Within r²SCAN+rVV10, hexagonal CsK3ZnBi2 (space group P63/mmc) is found to have a volume of 42 Å³ per atom.